Computed values

- w-aluminum nitride, +3% [1-100]/[11-20] shear strain: PBEsol CBM effective mass 0.30 mₑ
- Li<sub>2</sub>RbSeTeTl (space group Pm, No. 6): PBEsol CBM effective mass 0.46 mₑ
- kyanite (Al<sub>2</sub>O<sub>5</sub>Si) (space group P-1, No. 2): r²SCAN CBM effective mass 0.42 mₑ
- Cd<sub>2</sub>PbTe<sub>3</sub> (space group P3m1, No. 156): N12 CBM effective mass 0.18 mₑ
- β-vanadium pentoxide, biaxially strained by -1% in the (001) plane: rev-vdW-DF2 (remark: doubtful) CBM effective mass 1.00 mₑ
- C<sub>7</sub>H<sub>9</sub>N (space group Fdd2, No. 43): rVV10 (remark: doubtful) CBM effective mass 2.71 mₑ
- ilmenite-type ZnSnO3 (space group R-3), -3% uniaxial strain along [0001], other dimensions held: PBEsol+D3 CBM effective mass 0.19 mₑ
- Ag2CdSiS3Te (space group Cm), +0.8% biaxial strain in the (001) plane: PBEsol CBM effective mass 0.14 mₑ
- MgO<sub>6</sub>PbTaY (space group F-43m, No. 216): r²SCAN CBM effective mass 0.81 mₑ
- monoclinic zirconia, uniaxially strained by -1.5% along [001]: r²SCAN (remark: doubtful) CBM effective mass 1.47 mₑ
- lutetium tantalate (LuTaO<sub>4</sub>) (space group I4<sub>1</sub>/amd, No. 141): SCAN CBM effective mass 0.55 mₑ
- C<sub>4</sub>H<sub>5</sub>N<sub>3</sub>O<sub>2</sub> (space group P1, No. 1), uniaxially strained by +1% along [010]: rVV10 (remark: doubtful) CBM effective mass 2.99 mₑ